First-principles data

[v2-sregTM] tetragonal RePd5Si (No. 123): density of states within about 0.2 eV of the Fermi level = 0.709 states/eV per atom, spin polarisation near the Fermi level = 45.00 %, largest spin moment on one atom = 1.913 μB
[r2SCAN meta-GGA] cubic Zn4As (No. 221): density of states within about 0.2 eV of the Fermi level = 0.358 states/eV per atom
[r²SCAN-L] Au3In2 (P-3m1): density of states within about 0.2 eV of the Fermi level = 0.284 states/eV per atom
[HSE06 hybrid DFT] Al2SnN (P63/mmc): density of states within about 0.2 eV of the Fermi level = 0.282 states/eV per atom
[HSE06 hybrid DFT] Mn2Ru4SiGe (P4/mmm): density of states within about 0.2 eV of the Fermi level = 0.447 states/eV per atom, spin polarisation near the Fermi level = 81.73 %, shear modulus (Hill average) = 138.5 GPa, Young's modulus (Hill average) = 347.4 GPa, elastic constant C11 = 428.1 GPa, elastic constant C12 = 125.3 GPa
[DFT-LDA] tetragonal WPdNi2Ge2 (No. 99), +3.38% shear strain between [110] and [001]: density of states within about 0.2 eV of the Fermi level = 0.766 states/eV per atom
[DFT (PBEsol)] CoPtPd2Si4 (Pm): density of states within about 0.2 eV of the Fermi level = 0.275 states/eV per atom
[DFT (PBEsol)] triclinic MnAu2Ag6 (No. 2): density of states within about 0.2 eV of the Fermi level = 0.350 states/eV per atom, spin polarisation near the Fermi level = -19.67 %, shear modulus (Hill average) = 36.11 GPa, Young's modulus (Hill average) = 99.10 GPa, largest spin moment on one atom = 4.086 μB, Poisson's ratio (Hill average) = 0.372
[DFT-LDA] tetragonal HfPd8 (No. 139): density of states within about 0.2 eV of the Fermi level = 0.969 states/eV per atom
[DFT (PBEsol)] tetragonal TiNb2Si2 (No. 127): density of states within about 0.2 eV of the Fermi level = 0.285 states/eV per atom
[BEEF-vdW] LaZr2Ir2 (I4/mmm): density of states within about 0.2 eV of the Fermi level = 0.804 states/eV per atom
[DFT (PBEsol)] rhombohedral Ni4In2Sn (No. 166): density of states within about 0.2 eV of the Fermi level = 0.849 states/eV per atom
[BEEF-vdW] tetragonal Pd2Cu3 (No. 139): density of states within about 0.2 eV of the Fermi level = 0.288 states/eV per atom
[SG4] MgIn2SnO6 (P-6m2): density of states within about 0.2 eV of the Fermi level = 0.269 states/eV per atom
[HSE06 hybrid DFT] trigonal NiAg2CuIn2 (No. 156): density of states within about 0.2 eV of the Fermi level = 0.253 states/eV per atom
[PBEsol+SOC] trigonal Mo2TiS6 (No. 162): density of states within about 0.2 eV of the Fermi level = 0.500 states/eV per atom
[r2SCAN meta-GGA] rhombohedral Hf6NO (No. 148), at 1.5 GPa: density of states within about 0.2 eV of the Fermi level = 0.408 states/eV per atom
[LAK] Fe3Mo (Pm-3n) (remark: doubtful): density of states within about 0.2 eV of the Fermi level = 0.239 states/eV per atom, spin polarisation near the Fermi level = -68.62 %, largest spin moment on one atom = 2.729 μB
[SCAN] monoclinic TaW7 (No. 12), +1.6% uniaxial strain along [100]: density of states within about 0.2 eV of the Fermi level = 0.375 states/eV per atom
[GFN1-xTB (tight binding)] rhombohedral SnSi8C (No. 160): density of states within about 0.2 eV of the Fermi level = 0.222 states/eV per atom
[DFT (PBEsol)] trigonal FeCoSi (No. 156), +2% biaxial strain in the (11-20) plane, other dimensions held: density of states within about 0.2 eV of the Fermi level = 0.592 states/eV per atom, spin polarisation near the Fermi level = -7.88 %, largest spin moment on one atom = 2.673 μB, mean in-plane stress, positive in tension = 9.653 GPa
[r²SCAN+SOC] tetragonal Ti7Sn (No. 139): density of states within about 0.2 eV of the Fermi level = 0.945 states/eV per atom, largest spin moment on one atom = 0.908 μB, largest orbital moment on one atom, in size = 0.010 μB
[r2SCAN meta-GGA] Pd2GeSe6 (C2/m): density of states within about 0.2 eV of the Fermi level = 0.226 states/eV per atom
[PBEsol+SOC] tetragonal UCo5Si3 (No. 123), +2.25% biaxial strain in the (001) plane: density of states within about 0.2 eV of the Fermi level = 1.474 states/eV per atom, largest spin moment on one atom = 1.185 μB, largest orbital moment on one atom, in size = 2.082 μB
[HSE06 hybrid DFT] monoclinic AgCu2In5 (No. 8): density of states within about 0.2 eV of the Fermi level = 0.292 states/eV per atom
[DFT (PBEsol)] ScP (P-6m2): density of states within about 0.2 eV of the Fermi level = 0.167 states/eV per atom, mean Fermi velocity = 4.268 10⁵ m/s
[DFT (PBEsol)] monoclinic Na2N2F (No. 12): density of states within about 0.2 eV of the Fermi level = 0.353 states/eV per atom
[DFT-LDA] tetragonal Co2PtPd (No. 123), -0.5% uniaxial strain along [001]: density of states within about 0.2 eV of the Fermi level = 1.174 states/eV per atom, spin polarisation near the Fermi level = -66.48 %, largest spin moment on one atom = 1.845 μB, magnetocrystalline anisotropy (positive for an easy axis) = 0.452 meV/atom, magnetocrystalline anisotropy per volume (positive for an easy axis) = 5.815 MJ/m³, orbital moment of the most magnetic element = 0.098 μB
[rVV10] rhombohedral Ta2W3Ti2 (No. 166): density of states within about 0.2 eV of the Fermi level = 1.265 states/eV per atom
[r2SCAN meta-GGA] Zr2VSi2 (P4/mbm): density of states within about 0.2 eV of the Fermi level = 0.515 states/eV per atom
[MGGAC] orthorhombic Zr3Ir2Cu (No. 65), -4.5% uniaxial strain along [001], other dimensions held: density of states within about 0.2 eV of the Fermi level = 0.623 states/eV per atom
[DFT (PBEsol)] ZrMnGe (P-62m), spins parallel: density of states within about 0.2 eV of the Fermi level = 0.700 states/eV per atom, spin polarisation near the Fermi level = 15.19 %, largest spin moment on one atom = 2.625 μB